r²SCAN+rVV10 gives monoclinic HfS₃ (space group P2₁/m) a percent a-axis strain at 1% volumetric strain of 0.24, a Δb/b (%) per 1% ΔV/V of 0.13 and a percent c-axis strain at 1% volumetric strain of 0.63. r²SCAN gives orthorhombic Sr₃MgGeN₄ (space group Pnna) an axial thermal expansivity (1/a)(da/dT) at room temperature of 6.6 ppm/K, an α_b (300 K) of 8.2 ppm/K and a lattice thermal expansion coefficient (1/c)(dc/dT) at room temperature of 16.2 ppm/K.